Simulation summary

formula; symmetry; case; method; remark; result
cubic BAs; F-43m; interstitial Mg, charge +2, no free-carrier scattering, 1e20 defects/cm³; HSE06 (partly with r2SCAN force constants) + T-matrix and Boltzmann transport; "the same calculation in r2SCAN missed its lab check on dopants that give free carriers; from a small supercell, whose images affect the defect strongly"; "relative lowering of the 300 K lattice thermal conductivity 89 %; additional thermal resistivity at room temperature 4.9 m K/kW"
wurtzite aluminum nitride; -; Cd replacing Al, direction-averaged, q = -1, n_def = 1e20 cm⁻³, carrier-phonon scattering not included; PBEsol (partly with r2SCAN force constants) + T-matrix and Boltzmann transport; "the same calculation in r2SCAN missed its lab check on dopants that give free carriers; the defect's scattering is probably a little low; from a small supercell, whose images affect the defect strongly"; "relative lowering of the 300 K lattice thermal conductivity 61 %; additional thermal resistivity at room temperature 5.1 m K/kW"
trisilylamine adsorbed on 4H-SiC(0001), with one H on each top Si atom; -; not dissociated, surface concentration 1.02E14 cm-2; r2SCAN+rVV10; -; "adsorbate net charge from Bader analysis -0.01 e; VL shift upon adsorption 0.03 eV"
rearranged form of amorphous Si3N4 with F and NH, after replacing 5.2 N per nm² by 3 F each; -; in-plane supercell area: 1.16 nm2; HSE06//r2SCAN+rVV10; "a rebuilt layer, which a real surface needn't reach; one patch of a glass that a learned potential made"; vacuum-level shift ΔE_vac from the unmodified surface, with the slab-interior potential as reference 1.39 eV
SrPtIn4; Cmcm, #63; geometry optimized at the r²SCAN level, axis convention a < c < b; DFT-PBEsol; -; "Sharvin conductance per unit area through the (001) plane 0.405 ×10¹⁵ S/m²; Sharvin conductance per unit area through the (100) plane 0.495 ×10¹⁵ S/m²; Sharvin conductance per unit area through the (010) plane 0.340 ×10¹⁵ S/m²; Sharvin conductance per unit area through the (110) plane 0.486 ×10¹⁵ S/m²; Sharvin conductance per unit area through the (101) plane 0.473 ×10¹⁵ S/m²; Sharvin conductance per unit area through the (011) plane 0.408 ×10¹⁵ S/m²"
indium gallium oxide (amorphous, 1 In per 5 Ga); -; "In atom (with a share of the trapped electrons; neighbours O at 2.14, 2.26, 2.36 and 2.56 Å; nearest metal Ga at 2.58 Å; 4.13 Å from the defect) at interstitial H (charge -1; as a hydroxyl; nearest metals Ga at 2.6 Å, Ga at 2.6 Å, Ga at 2.7 Å, Ga at 2.8 Å and Ga at 2.8 Å)"; HSE06 ΔSCF on r2SCAN geometries; "not checked against measurements; a learned potential made the glass; metals trap two of the electrons, and in HSE06 such forms are almost never as stable as charge +1; includes a lasting rearrangement of the glass; without the cell's charged background, about 0.2 eV higher per unit of positive charge"; XPS chemical shift ΔEb of the In 3d level relative to its mean in the defect-free film -0.23 eV
Os on Fe(100) in pseudomorphic registry; -; 2-layer film; r2SCAN+rVV10; -; "work function 5.30 eV; minimum interatomic distance between the first monolayer and substrate Fe 2.63 angstrom; Bader charge q per atom, first atomic layer -0.26 e; top-layer spin magnetic moment per atom (Hirshfeld, absolute value) 0.71 μB; top-layer εd relative to EF -1.54 eV"
antipolar orthorhombic (Pbca) HfO2 doped with 6.25 cat.% Dy, charge-compensated by oxygen vacancies on 1.56% of the O sites; -; stress-free, Hf30Dy2O63 SQS supercell, one configuration; DFT-PBEsol; not checked against measurements; "shortest axis of the pseudocubic unit cell 5.024 angstrom; intermediate pseudocubic lattice parameter 5.068 angstrom; pseudocubic long-axis length 5.233 angstrom"
polar orthorhombic (Pca21) HfO2 with Pb on 3.12% of the cation sites and compensating vacancies on 1.56% of the O sites; -; stress-free, one quasi-random Hf31PbO63 cell, uniform polarization reversal with oxygen crossing the cation planes, through Pbcm; r2SCAN+rVV10; -; "average relative displacement of anions and cations on polarization reversal 0.676 angstrom; effective charge per anion over the polarisation reversal path -2.07 e"
SiH2(SiH3)-F + H2O (aqueous Si-F cleavage assisted by HF, cluster model of halogen-etched Si); -; 3 additional explicit water molecules, 1 M etchant, associative mechanism; LC-ωPBE-D3(BJ)/SMD//B3LYP-D4; "this method missed its lab check; the change with temperature is unreliable"; log₁₀(k_TST/s⁻¹) per bond (80 °C, [etchant] = 1 M) 3.0
gas-phase EI fragmentation pathway TiH3Cl + e⁻ → TiH2Cl + H⁺ + 2e⁻; -; -; PBE0-D3(BJ)//ωB97X-D3(BJ); not checked against measurements; thermochemical threshold at 0 K 15.80 eV
diamond cubic Si; Fd-3m; Ti on Si's site; r2SCAN with HSE06 band edges; this method missed its lab check; sole stable charge state 0.00 e
IGZO; P2/m, #10; missing Ga atom adjacent to Si replacing Ga, Ga and Zn ordered in rows, charge -2, atom: O with 1 Si at 1.60 Å and 2 Zn at 1.95 to 2.15 Å, 1.6 Å from the defect; r2SCAN ΔSCF; such values missed their lab check; "O 1s core-level shift relative to the same site in the perfect crystal -0.72 eV; O 1s core-level binding energy shift relative to the average over O sites in the perfect crystal -0.45 eV; initial-state component of the oxygen 1s XPS chemical shift, referenced to the same crystallographic site in the defect-free host -1.23 eV; final-state contribution to the O 1s core-level shift relative to the same site in the perfect crystal 0.51 eV"
the reaction cyclo[CCCHCHCH]* → CHCHCCCH* on Co/Si-terminated CoSi(100); -; -; RPBE//rev-vdW-DF2; the saddle has no imaginary mode on a rigid slab; activation energy from the adsorbed reactant 1.34 eV
polar orthorhombic (Pca21) HfO2 with Ce on 6.25% of the cation sites, with the dopants filling adjacent cation planes in turn, normal to the polar phase's b axis; -; stress-free, Hf30Ce2O64 cell, lowest unconstrained path found for polarization reversal in 32 formula units; DFT (LDA); not checked against measurements; polarization switching barrier 60.5 meV per formula unit
alpha-quartz silica; P3221, #154; H in an interstitial position adjacent to F replacing O, charge +1, spin 1/2, about C1 symmetry, nucleus: O with 2 Si at 1.61 to 1.62 Å, 2.32 Å from the atom with the most spin; r2SCAN on HSE06 geometries; this charge is never the stable one; "¹⁷O NQCC -5.09 MHz; integrated spin magnetization in the atom's Voronoi volume 0.025 electrons"